[DFT-PBEsol] ordered Ba0.5Ca0.5Se (P6_3/mmc, #194) (remark: without LO-TO splitting): highest Γ-point phonon frequency = 239 cm⁻¹
[PET-OMat-S (machine-learned potential)] Ru2Sc3Si (P4/mmm, #123) (remark: without LO-TO splitting): highest Γ-point phonon frequency = 317 cm⁻¹
[r2SCAN+D3(BJ)-ATM] Ba2AlTaO6 (Fm-3m) (remark: without LO-TO splitting): highest Γ-point phonon frequency = 788 cm⁻¹
[HISS+SOC] CaGa2Rh3 (P6/mmm, #191) (remark: without LO-TO splitting): highest Γ-point phonon frequency = 292 cm⁻¹